First-principles data

KBeTiTe$_3$ (space group P2$_1$/m) | r²SCAN+rVV10 | Be–Te nearest-neighbor distance: 2.42 Å | Ti–Te nearest-neighbor distance: 2.74 Å | K–Te nearest-neighbor distance: 3.49 Å
NbMoPd4 (space group Pmmm) | DFT-r2SCAN | Im ε$_{inter}$ at ħω = 0.5 eV: 50 | Im ε$_{inter}$ at ħω = 0.75 eV: 42 | Im ε$_{inter}$ at ħω = 1 eV: 32 | Im ε$_{inter}$ at ħω = 1.25 eV: 37 | Im ε$_{inter}$ at ħω = 1.5 eV: 31 | Im ε$_{inter}$ at ħω = 2 eV: 27
Sr$_2$CdBiSb (space group Cmc2$_1$) | r²SCAN+rVV10 | Cd–Bi nearest-neighbor distance: 2.93 Å | Cd–Sb nearest-neighbor distance: 2.96 Å | Sr–Bi nearest-neighbor distance: 3.30 Å
La$_2$Mg$_3$Zn$_2$ (space group C2/m) | DFT-r2SCAN | number of electrons in occupied 5d states per La atom: 2.9 | La 5d-band center vs. E$_F$ (occupied states): -1.44 eV | number of electrons in occupied 4f states per La atom: 0.1 | La 4f-band center vs. E$_F$ (occupied states): -0.90 eV | number of electrons in occupied 3d states per Zn atom: 9.9 | Zn 3d-band center vs. E$_F$ (occupied states): -7.35 eV
Ga$_3$O$_3$N (space group P$\bar{6}$) | DFT-r2SCAN | c-axis hole effective mass: 1.6 m_0
Sr5Ag2Au (space group I4/mcm) | DFT-r2SCAN | shear modulus: 10.6 GPa | Young modulus: 28.0 GPa | ν: 0.33 | density ρ: 5.09 g/cm3 | bulk modulus: 26.7 GPa | A$_U$: 0.15
Na$_2$Co(NO$_3$)$_4$ (space group P2$_1$/c) | r²SCAN+U | net magnetization: 0.15 T
Cs2KPdF6 (space group I4/mmm) | r²SCAN shifted to the HSE06 gap | index of refraction at 589 nm for light polarized perpendicular to the c-axis: 1.60 | c-axis refractive index at 589 nm: 1.59